Simulation summary

With WC, we obtain for a (110)-oriented tetragonal La<sub>2</sub>AgCu surface [P4/mmm, No. 123] (10.5 Å film) (remark: doubtful) a DOS within ~0.2 eV of E<sub>F</sub> of 1.138 states/eV per atom. With DFT (PBEsol), we obtain for the (100) surface of HfCuGe2 [P4/nmm] (5.6 Å film) a DOS within ~0.2 eV of E<sub>F</sub> of 0.677 states/eV per atom. With r2SCAN+D3(BJ)-ATM+SOC, we obtain for an In-on-Zn substitution (In<sub>Zn</sub>) (next to 2 Se and 2 Te) in orthorhombic ordered ZnS<sub>0.25</sub>Se<sub>0.5</sub>Te<sub>0.25</sub> [Amm2, No. 38] (1 in 16) (remark: doubtful: it includes the strain energy of another functional's geometry) an energy of substitution of 1.80 eV. Calculations on tetragonal Au<sub>8</sub>Sb [I4/mmm, No. 139] with hybrid DFT (HSE06) yield a calculated band gap of 0.00 eV. Calculations on the (100) surface of MgLaPd2Zn [I-4m2] (8.0 Å film) with hybrid DFT (HSE06) yield a work function of 3.60 eV. Calculations on Hf2Zr4Si3 [Amm2] with DFT (r2SCAN) yield a DOS within ~0.4 eV of E<sub>F</sub> of 0.610 states/eV per atom, a Hill shear modulus of 84.16 GPa, a Young's modulus (Voigt–Reuss–Hill average) of 209.3 GPa, a formation energy referenced to the P-62m phases of Hf<sub>2</sub>Si and Zr<sub>2</sub>Si of -27.14 meV/atom, a ν<sub>H</sub> of 0.244 and a longitudinal sound velocity v<sub>l</sub> (polycrystalline) of 5.704 km/s. With DFT-LDA, we obtain for an O-on-B substitution (O<sub>B</sub>) (next to 5 B and 1 C) in boron carbide (B<sub>13</sub>C<sub>2</sub>) (1 in 52) a DOS within ~0.4 eV of E<sub>F</sub> of 0.134 states/eV per atom. With hybrid DFT (HSE06), we obtain for a (10-10)-oriented hexagonal TiV<sub>2</sub> surface [P6<sub>3</sub>/mmc, No. 194] (4.3 Å film) a DOS within ~0.2 eV of E<sub>F</sub> of 0.709 states/eV per atom. With DFT (PBEsol), we obtain for Sr2LuNbO6 [P21/c] an E<sub>form</sub> of -3.19 eV/atom. With SevenNet-0 (machine-learned potential), we obtain for a P-on-In substitution (P<sub>In</sub>) in Bi2Te3-type In<sub>2</sub>Te<sub>3</sub> (1 in 14) (remark: doubtful: it includes the strain energy of another functional's geometry) an energy of substitution of 0.68 eV. Calculations on rhombohedral PtSSe [R-3m, No. 166] with HSE06+D3 yield a calculated direct gap E<sub>g</sub>,dir of 1.498 eV. Calculations on orthorhombic Sc<sub>5</sub>PS<sub>4</sub> [Immm, No. 71] with MACE-MPA-0 (machine-learned potential) yield a Hill shear modulus of 66.10 GPa, a Young's modulus (Voigt–Reuss–Hill average) of 162.4 GPa, a ν<sub>H</sub> of 0.229, a longitudinal sound velocity v<sub>l</sub> (polycrystalline) of 7.248 km/s, a polycrystalline transverse sound velocity of 4.300 km/s and a Debye temperature Θ<sub>D</sub> from the average sound velocity of 542.6 K. Calculations on a neutral Co-on-Zr antisite (Co<sub>Zr</sub>) (13-fold site) in rhombohedral Zr<sub>4</sub>Co<sub>7</sub>Ge<sub>3</sub>Si<sub>3</sub> [R3m, No. 160] (34-atom cell) with DFT (r2SCAN) yield an avg. 1NN radial relaxation around the defect (+ outward, − inward) of -0.046 Å and a greatest distance moved by any host atom of 0.158 Å. With r2SCAN+rVV10, we obtain for a (11-20)-oriented trigonal Ni<sub>2</sub>Ag<sub>2</sub>In<sub>5</sub>Bi surface [P3m1, No. 156] (4.5 Å film) (remark: doubtful) a DOS within ~0.2 eV of E<sub>F</sub> of 0.487 states/eV per atom. With hybrid DFT (HSE06), we obtain for tetragonal KNa<sub>2</sub>VO<sub>4</sub> [I-42m, No. 121] a volume per atom of 15.2 Å^3/atom. With DFT (r2SCAN), we obtain for a (010)-oriented monoclinic ordered In<sub>0.6</sub>Ga<sub>0.4</sub>P<sub>0.8</sub>Sb<sub>0.2</sub> surface [Cm, No. 8] (4.1 Å film) a surface energy σ of 0.55 J m⁻². With rVV10, we obtain for a neutral interstitial H atom (H<sub>i</sub>) in orthorhombic V<sub>2</sub>NbMoTe<sub>8</sub> [Pmm2, No. 25] (24-atom cell) a DOS within ~0.4 eV of E<sub>F</sub> of 0.488 states/eV per atom, a DOS spin polarization near E<sub>F</sub> of -5.23 %, a net spin magnetisation per cell of 3.55 Bohr magnetons and a largest single-site spin moment (m<sub>max</sub>) of 1.027 Bohr magnetons. Calculations on trigonal GaBAs<sub>2</sub> [P3m1, No. 156] with WC yield a calculated largest spacing between adjacent energy levels near the Fermi level of 0.305 eV and a calculated energy gap between occupied and unoccupied states of 0.305 eV. Calculations on a (11-20)-oriented hexagonal ordered Ta<sub>0.5</sub>Nb<sub>0.5</sub>N surface [P-6m2, No. 187] (5.9 Å film) with vdW-DF-cx (remark: doubtful: it includes the strain energy of another functional's geometry) yield a surface energy σ of 3.57 J m⁻². Calculations on a (10-11)-oriented rhombohedral AgAsO<sub>3</sub> surface [R-3, No. 148] (12.4 Å film) with TASK yield a conduction band minimum below the vacuum level of 4.51 eV. Calculations on a neutral Cu vacancy (next to 4 Al, 7 Cu and 3 Ru) in Ru2Cu7Al3 [P3m1] (36-atom cell, from the pure elements) with MS1 (remark: doubtful: it includes the strain energy of another functional's geometry) yield a defect formation enthalpy ΔH<sub>f</sub> of 0.48 eV. With vdW-DF-cx, we obtain for a sheet of InGaS2 [P63mc] (3 layers) (remark: doubtful) an ionization potential of 6.20 eV. With HISS, we obtain for HfNb3C2N2 [Cm] a DOS within ~0.2 eV of E<sub>F</sub> of 0.287 states/eV per atom. Calculations on monoclinic SrPb<sub>2</sub>Te<sub>3</sub> [C2/m, No. 12] with DD-r2SCANH yield a calculated largest spacing between adjacent energy levels near the Fermi level of 1.940 eV and a calculated energy gap between occupied and unoccupied states of 1.940 eV. Calculations on a neutral Ge monovacancy (V<sub>Ge</sub>) in tetragonal Ag<sub>3</sub>GeS<sub>4</sub> [I-42m, No. 121] (32-atom cell) with hybrid DFT (HSE06) yield a DOS within ~0.4 eV of E<sub>F</sub> of 0.537 states/eV per atom. Calculations on monoclinic Rb<sub>2</sub>CaZn<sub>2</sub>S<sub>4</sub> [C2/m, No. 12] with DFT (r2SCAN) yield an E<sub>form</sub> of -1.48 eV/atom. Calculations on monoclinic Ti<sub>10</sub>BC<sub>5</sub>Si<sub>4</sub> [P2/m, No. 10] with PET-MAD-S 1.6 (machine-learned potential) yield an E<sub>form</sub> of -0.87 eV/atom. Calculations on beta-cristobalite SiO<sub>2</sub> [I-42d, No. 122] with PBEsol+SOC yield a calculated largest spacing between adjacent energy levels near the Fermi level of 5.814 eV and a calculated energy gap between occupied and unoccupied states of 5.814 eV. As measured, SiO2 (amorphous, fused silica) has a band gap of 9.0 eV (298 K). Calculations on a neutral interstitial N atom (N<sub>i</sub>) in tetragonal ZrRuAu<sub>2</sub> [P4/mmm, No. 123] (32-atom cell) with DFT (PBEsol) yield a DOS within ~0.4 eV of E<sub>F</sub> of 0.320 states/eV per atom. Calculations on a (001)-oriented monoclinic GeTe<sub>2</sub> surface [C2/c, No. 15] (14.4 Å film) with HSE12s (remark: doubtful: this k-mesh is coarse for a metal) yield a conduction band minimum below the vacuum level of 4.80 eV. Calculations on Zr4Zn2S [C2/m] with PET-OMat-S (machine-learned potential) yield an E<sub>form</sub> of -0.62 eV/atom. Calculations on a (0001)-oriented trigonal CuZnAs surface [P-3m1, No. 164] (21.6 Å film) with DFT (r2SCAN) yield a mean distance to the closest neighbouring atom of 2.446 Å, a film thickness measured between the outermost atomic centers of 19.19 Å and a shortest nearest-neighbor distance of 2.390 Å.